DFT results

We ran PBEsol+DMFT on tetragonal TiZnBi (I4/mmm, #139) and found that its largest long-lived d-shell local moment in the paramagnetic state is 0.347 Bohr magnetons, its maximum instantaneous local moment of a d shell is 1.701 Bohr magnetons and its ratio of the quasiparticle effective mass to the band mass is 1.322.
When tetragonal Nb2Mn (I4/mmm, #139) is calculated with PBEsol+DMFT, the largest long-lived d-shell local moment in the paramagnetic state is 0.183 Bohr magnetons, the maximum instantaneous local moment of a d shell is 1.907 Bohr magnetons and the ratio of the quasiparticle effective mass to the band mass is 1.218.